freestanding (100)-oriented HfO2 thin film 6 cation layers thick, cut from the ferroelectric orthorhombic Pca2_1 phase, c-axis polarization, 1 HF added to each side of the slab, in-plane cell area 25 Å²
functional: r2SCAN+rVV10
remark: not checked against measurements
deviation of the cation interplanar spacing d_1,2 from its bulk value (planes indexed from the surface, averaged over the two film surfaces): 0.3 %
deviation of the cation interplanar spacing d_2,3 from its bulk value (planes indexed from the surface, averaged over the two film surfaces): 0.3 %
deviation of the cation interplanar spacing d_3,4 from its bulk value (planes indexed from the surface, averaged over the two film surfaces): 0.2 %